Q: What does r2SCAN+rVV10 give for GaSiTe3 [P-31m] (at 300 K)?
A: The median speed (heat carriers along the worst direction) is 1.5 km/s and the median lifetime (heat carriers along the worst direction) is 60 ps.

Q: What does r2SCAN meta-GGA give for Ba3Sc2O5F2 [I4/mmm] (at 300 K)?
A: The median speed (heat carriers along the best direction) is 2.1 km/s and the median lifetime (heat carriers along the best direction) is 4.6 ps.